{"formula": "Zn_Si near the a-SiO₂/a-InGaZnO₄ interface", "case": "4-coordinated site (all O) in amorphous SiO₂, 1.1 Å away from interface 1", "xc": "HISS", "remark": "one site in one model; a metastable level in HSE06; includes a wider rearrangement of the stack; not converged with the cell's size; the same calculation in HSE06 missed its lab check", "thermodynamic charge-state transition energy (-1/-2) measured from the valence band top of amorphous InGaZnO₄ [eV]": 1.81}
{"formula": "N on O's site near the interface of amorphous Al2O3 on amorphous InGaZnO4", "case": "6.6 Å into the amorphous InGaZnO4 from interface 2", "xc": "HISS", "remark": "one site in one model; a metastable level in HSE06; the glass itself may hold the carrier; includes a wider rearrangement of the stack; an unsure charge correction; the same calculation in HSE06 missed its lab check", "thermodynamic charge-state transition energy (+5/+4) measured from the valence band top of amorphous InGaZnO₄ [eV]": 2.90, "thermodynamic charge-state transition energy (+4/+3) measured from the valence band top of amorphous InGaZnO₄ [eV]": 3.24}
{"formula": "near-interfacial O_i defect in an a-HfO₂/a-InGaZnO₄ stack", "case": "0.8 Å into the amorphous InGaZnO4 from interface 2, bonded to 1 Hf + 1 In + 1 O at charge +1, bonded to 1 Ga + 2 Hf at charge -2", "xc": "HISS", "remark": "one site in one model; one charge is only metastable; the glass itself may hold the carrier; includes a wider rearrangement of the stack; the defect moves or rebonds away from this site; its depth differs with its charge; the same calculation in HSE06 missed its lab check", "thermodynamic charge-state transition energy (0/-1) measured from the valence band top of amorphous InGaZnO₄ [eV]": 4.17}